Calculated properties

We ran r2SCAN+D3(BJ)-ATM on B2LaORh2 (I4/mmm, #139) and found that its mean atomic volume is 12.6 Å³/atom.
We ran WC on CuInSn (P4/nmm) (remark: doubtful: it includes the strain energy of another functional's geometry) and found that its relative energy E_rel (reference: F-43m structure) is 4.85 meV per atom.